1. gas-phase reaction Fe(C2Me2)(CO)4 → Fe(C2Me2)(CO)3 + CO, C2Me2: 2-butyne: CCSD(T)//PBE0-D3(BJ) (remark: a large T1 diagnostic) bond dissociation enthalpy at 298 K 70.3 kJ/mol
2. gas-phase reaction CH3F → CH3 + F: r2SCAN-D4//PBE0-D3(BJ) bond dissociation enthalpy at 298 K 441.7 kJ/mol
3. gas-phase reaction SbI3 → SbI2 + I: ωB97M(2)//PBE0-D3(BJ) bond dissociation enthalpy at 298 K 199.9 kJ/mol
4. gas-phase reaction TiPh(NMe2)3 → Ti(NMe2)3 + Ph: ωB97M-V//PBE0-D3(BJ) (remark: not checked against measurements; unsure, as CCSD(T) disagrees) bond dissociation enthalpy at 298 K 312.0 kJ/mol, ΔGr at 298 K and 1 bar 258 kJ/mol, ΔGr at 500 K and 1 bar 219 kJ/mol, ΔGr at 700 K and 1 bar 181 kJ/mol